When the reaction [C6H6N]* + Hf(OtBu)4 → OtBu* + [C6H6N]Hf(OtBu)3 (Hf(OtBu)4 = tetrakis(tert-butoxo)hafnium) at a full inhibitor layer of aniline (bound by aniline + OH* → C6H6N* + H2O; 4.2 per nm²), less one molecule per cell, on amorphous HfO2 with 6.7×10¹⁴ OH/cm² (in-plane cell area 1.19 nm²) is calculated with optB88-vdW//r²SCAN+rVV10 (remark: not checked against measurements; an unconfirmed saddle; crowded by its periodic images; one patch of a glass that a learned potential made), the barrier height measured from the adsorbed state is 1.89 eV.